DFT results

HLE16 predicts that LiFeSi2O6 (C2/c) (remark: not the ground state) has a net magnetic moment μ of 0.50 μB per atom. HISS predicts that a V2AgO6(100) slab (P-1) (10.4 Å film) (remark: doubtful) has a net magnetic moment μ of 0.11 μB per atom. LDA predicts that a Mn2NiAl3(101) slab (P4/mmm) (8.0 Å film) has a net magnetic moment μ of 0.87 μB per atom. r²SCAN gives Fe3CoB4 (Cm) (remark: doubtful: it relaxed to a cell whose proportions differ from the given one's by over 8%) a net magnetic moment μ of 0.79 μB per atom. LDA gives V2Cr2Al5 (Immm) a net magnetic moment μ of 0.16 μB per atom. HSE gives the (001) surface of Rb2CoF4 (I4/mmm) (6.8 Å film) a net magnetic moment μ of 0.43 μB per atom. optB88-vdW gives HfMoSn2Se8 (C2/m) a net magnetic moment μ of 0.11 μB per atom. GGA-PBEsol predicts that NiAu (P4/nmm) (remark: doubtful: the k-mesh, or the interpolation on it, may be too coarse) has a net magnetic moment μ of 0.21 μB per atom. GGA-PBEsol gives a CaIr2O6(10-11) slab (P-31m) (9.9 Å film) a net magnetic moment μ of 0.14 μB per atom. LAK gives ZrFeNi4 (F-43m) a net magnetic moment μ of 0.70 μB per atom. GGA-PBEsol gives Fe3Pt5CoNi (Pm) a net magnetic moment μ of 1.32 μB per atom. LDA gives L21 MnRh2Al a net magnetic moment μ of 1.01 μB per atom.